First-principles data

GaP in F-43m, shear displacement of 1/2[1-10] across the (111) slip plane, shuffle set, n = 10×10²⁰ cm⁻³ by LDA on r2SCAN geometries (remark: not checked against measurements) => unstable stacking-fault energy, also relaxed sideways 982 mJ/m²